Calculated properties

With r²SCAN+rVV10, we obtain for anatase TiO2 with 6 Sn for Ti in 8 formula units (one quasi-random cell, stress-free, space group C2/m) (remark: not checked against measurements) a shortest lattice constant of 3.919 Å, a middle lattice constant of 3.935 Å, a longest lattice constant of 10.133 Å, a volume per formula unit of 39.07 Å³ and a largest displacement from an ideal site of 0.14 Å. With r²SCAN+rVV10, we obtain for α-PbO2-structured TiO2 with 3 Zr replacing Ti for every 8 formula units (single quasirandom supercell with P1 symmetry at zero stress) (remark: not checked against measurements; the α-PbO2-type cell's phonons weren't tested) a shortest lattice constant of 4.752 Å, a middle lattice constant of 4.977 Å, a longest lattice constant of 5.579 Å, a volume per formula unit of 32.98 Å³ and a largest displacement from an ideal site of 0.21 Å. Calculations on (In, F)-codoped TiO2 in the α-PbO2 structure (1 In_Ti + 1 F_O in 8 f.u.) (most stable of the configurations tested, unstressed, P1 space group) with r²SCAN+rVV10 (remark: not checked against measurements; the α-PbO2-type cell's phonons weren't tested) yield a shortest lattice constant of 4.592 Å, a middle lattice constant of 4.945 Å, a longest lattice constant of 5.566 Å, a volume per formula unit of 31.60 Å³ and a largest displacement from an ideal site of 0.21 Å. With r²SCAN+rVV10, we obtain for anatase-phase TiO2 with 2 Y substituted for Ti and 1 O atom removed in a cell of 16 formula units (most stable of the configurations tested, unstressed, P1 space group) (remark: not checked against measurements; the anatase cell is probably only metastable) a shortest lattice constant of 3.807 Å, a middle lattice constant of 3.808 Å, a longest lattice constant of 9.915 Å, a volume per formula unit of 35.94 Å³ and a largest displacement from an ideal site of 0.58 Å. Calculations on Ti-site co-substituted α-PbO2-type TiO2 (2 Mg + 4 Ta, 12-f.u. cell) (most stable of the configurations tested, unstressed, P1 space group) with r²SCAN+rVV10 (remark: not checked against measurements; the α-PbO2-type cell's phonons weren't tested) yield a shortest lattice constant of 4.608 Å, a middle lattice constant of 4.968 Å, a longest lattice constant of 5.585 Å, a volume per formula unit of 31.97 Å³ and a largest displacement from an ideal site of 0.12 Å. Calculations on α-PbO2-type TiO2 with 5 Sn for Ti in 8 formula units (one quasi-random cell, stress-free, space group P1) with r²SCAN+rVV10 (remark: not checked against measurements; the α-PbO2-type cell's phonons weren't tested) yield a shortest lattice constant of 4.664 Å, a middle lattice constant of 5.089 Å, a longest lattice constant of 5.667 Å, a volume per formula unit of 33.62 Å³ and a largest displacement from an ideal site of 0.15 Å. With r²SCAN+rVV10, we obtain for α-PbO2-type TiO2 with 2 Sc substituted for Ti and 1 O vacancy per 12 formula units (most stable of the configurations tested, unstressed, P1 space group) (remark: not checked against measurements; the α-PbO2-type cell's phonons weren't tested) a shortest lattice constant of 4.599 Å, a middle lattice constant of 4.962 Å, a longest lattice constant of 5.522 Å, a volume per formula unit of 31.49 Å³ and a largest displacement from an ideal site of 0.43 Å. Calculations on α-PbO2-type TiO2 with 2 Er substituted for Ti and 1 O vacancy per 8 formula units (most stable of the configurations tested, unstressed, P1 space group) with r²SCAN+rVV10 (remark: not checked against measurements; the α-PbO2-type cell is probably only metastable; the α-PbO2-type cell is partly reconstructed; the α-PbO2-type cell's phonons weren't tested) yield a shortest lattice constant of 4.692 Å, a middle lattice constant of 5.073 Å, a longest lattice constant of 5.366 Å, a volume per formula unit of 31.84 Å³ and a largest displacement from an ideal site of 0.92 Å. With r²SCAN+rVV10, we obtain for O-site co-substituted α-PbO2-type TiO2 (1 N + 1 F, 16-f.u. cell) (most stable of the configurations tested, unstressed, P1 space group) (remark: not checked against measurements; the α-PbO2-type cell's phonons weren't tested) a shortest lattice constant of 4.540 Å, a middle lattice constant of 4.898 Å, a longest lattice constant of 5.507 Å, a volume per formula unit of 30.61 Å³ and a largest displacement from an ideal site of 0.24 Å. Calculations on TiO2 (anatase, 8 f.u.) with La on 2 of the Ti sites and 2 H in interstitial positions (most stable of the configurations tested, unstressed P-1 structure) with r²SCAN+rVV10 (remark: not checked against measurements; the anatase cell is partly reconstructed) yield a shortest lattice constant of 3.729 Å, a middle lattice constant of 3.974 Å, a longest lattice constant of 10.916 Å, a volume per formula unit of 39.64 Å³ and a largest displacement from an ideal site of 1.31 Å. With r²SCAN+rVV10, we obtain for (In, Ta) co-doped anatase TiO2 (2 In_Ti + 2 Ta_Ti in 8 f.u.) (most stable of the configurations tested, unstressed P-1 structure) (remark: not checked against measurements) a shortest lattice constant of 3.865 Å, a middle lattice constant of 3.867 Å, a longest lattice constant of 10.055 Å, a volume per formula unit of 37.56 Å³ and a largest displacement from an ideal site of 0.26 Å. Calculations on Ti-site co-substituted α-PbO2-type TiO2 (2 Sc + 1 Mo, 8-f.u. cell) (most stable of the configurations tested, unstressed, P1 space group) with r²SCAN+rVV10 (remark: not checked against measurements; the α-PbO2-type cell's phonons weren't tested) yield a shortest lattice constant of 4.635 Å, a middle lattice constant of 4.961 Å, a longest lattice constant of 5.559 Å, a volume per formula unit of 31.95 Å³ and a largest displacement from an ideal site of 0.28 Å. Calculations on brookite TiO2 with 4 Al for Ti and 4 Ta for Ti in 8 formula units (lowest arrangement found, stress-free, space group Pca21) with r²SCAN+rVV10 (remark: not checked against measurements; the brookite cell's phonons weren't tested) yield a shortest lattice constant of 5.117 Å, a middle lattice constant of 5.410 Å, a longest lattice constant of 9.136 Å, a volume per formula unit of 31.61 Å³ and a largest displacement from an ideal site of 0.08 Å. Calculations on the defect pyrochlore phase of CaHfO3 (unstressed P1 phase) with r²SCAN+rVV10 (remark: not checked against measurements; the defect-pyrochlore cell is probably only metastable; the defect-pyrochlore cell is partly reconstructed; the defect-pyrochlore cell's phonons weren't tested) yield a shortest lattice constant of 9.411 Å, a middle lattice constant of 9.615 Å, a longest lattice constant of 11.341 Å, a volume per formula unit of 63.79 Å³ and a largest displacement from an ideal site of 1.80 Å. Calculations on LaAlO3 in its ilmenite form (fully optimized at 0 GPa, R-3 space group) with r²SCAN+rVV10 (remark: not checked against measurements; the ilmenite-type cell is probably only metastable; the ilmenite-type cell's phonons weren't tested) yield a shortest lattice constant of 5.286 Å, a middle lattice constant of 5.286 Å, a longest lattice constant of 15.291 Å, a volume per formula unit of 61.68 Å³ and a largest displacement from an ideal site of 0.23 Å. Calculations on α-PbO2-structured TiO2 with 2 Hf replacing Ti for every 8 formula units (one quasi-random cell, stress-free, space group Pc) with r²SCAN+rVV10 (remark: not checked against measurements; the α-PbO2-type cell's phonons weren't tested) yield a shortest lattice constant of 4.650 Å, a middle lattice constant of 4.947 Å, a longest lattice constant of 5.555 Å, a volume per formula unit of 31.94 Å³ and a largest displacement from an ideal site of 0.16 Å. With r²SCAN+rVV10, we obtain for TiO2 (anatase, 8 f.u.) with In on 1 of the Ti sites and 1 H in interstitial positions (most stable ordering identified (Cm), optimized at zero stress) (remark: not checked against measurements) a shortest lattice constant of 3.778 Å, a middle lattice constant of 3.836 Å, a longest lattice constant of 9.764 Å, a volume per formula unit of 35.38 Å³ and a largest displacement from an ideal site of 0.47 Å. With r²SCAN+rVV10, we obtain for (In, F)-codoped TiO2 in the α-PbO2 structure (2 In_Ti + 2 F_O in 8 f.u.) (most stable of the configurations tested, unstressed P-1 structure) (remark: not checked against measurements; the α-PbO2-type cell's phonons weren't tested) a shortest lattice constant of 4.632 Å, a middle lattice constant of 5.033 Å, a longest lattice constant of 5.614 Å, a volume per formula unit of 32.71 Å³ and a largest displacement from an ideal site of 0.27 Å. With r²SCAN+rVV10, we obtain for (Sr, F)-codoped TiO2 in the α-PbO2 structure (1 Sr_Ti + 2 F_O in 8 f.u.) (most stable of the configurations tested, unstressed, P1 space group) (remark: not checked against measurements; the α-PbO2-type cell is partly reconstructed; the α-PbO2-type cell's phonons weren't tested) a shortest lattice constant of 4.912 Å, a middle lattice constant of 5.018 Å, a longest lattice constant of 5.563 Å, a volume per formula unit of 34.10 Å³ and a largest displacement from an ideal site of 1.13 Å. Calculations on α-PbO2-structured TiO2 with 1 Te replacing Ti for every 16 formula units (unstressed C2 phase) with r²SCAN+rVV10 (remark: not checked against measurements; the α-PbO2-type cell's phonons weren't tested) yield a shortest lattice constant of 4.579 Å, a middle lattice constant of 4.923 Å, a longest lattice constant of 5.512 Å, a volume per formula unit of 31.06 Å³ and a largest displacement from an ideal site of 0.25 Å. Calculations on anatase-phase TiO2 with 2 Sc substituted for Ti and 1 O atom removed in a cell of 8 formula units (most stable of the configurations tested, unstressed, P1 space group) with r²SCAN+rVV10 (remark: not checked against measurements; the anatase cell is probably only metastable; the anatase cell is partly reconstructed) yield a shortest lattice constant of 3.406 Å, a middle lattice constant of 3.649 Å, a longest lattice constant of 10.757 Å, a volume per formula unit of 32.18 Å³ and a largest displacement from an ideal site of 1.34 Å. Calculations on anatase TiO2 with 1 Er for Ti and 1 F for O in 8 formula units (lowest arrangement found, stress-free, space group Cmm2) with r²SCAN+rVV10 (remark: not checked against measurements) yield a shortest lattice constant of 3.777 Å, a middle lattice constant of 3.824 Å, a longest lattice constant of 9.966 Å, a volume per formula unit of 35.98 Å³ and a largest displacement from an ideal site of 0.63 Å. Calculations on (Ca, Ta) co-doped anatase TiO2 (1 Ca_Ti + 2 Ta_Ti in 8 f.u.) (most stable of the configurations tested, unstressed, P1 space group) with r²SCAN+rVV10 (remark: not checked against measurements) yield a shortest lattice constant of 3.781 Å, a middle lattice constant of 3.857 Å, a longest lattice constant of 10.257 Å, a volume per formula unit of 37.39 Å³ and a largest displacement from an ideal site of 0.69 Å. Calculations on the defect pyrochlore phase of BaTiO3 (stress-free, space group Cc) with r²SCAN+rVV10 (remark: not checked against measurements; the defect-pyrochlore cell is probably only metastable; the defect-pyrochlore cell's phonons weren't tested) yield a shortest lattice constant of 10.403 Å, a middle lattice constant of 10.403 Å, a longest lattice constant of 10.407 Å, a volume per formula unit of 70.39 Å³ and a largest displacement from an ideal site of 0.09 Å.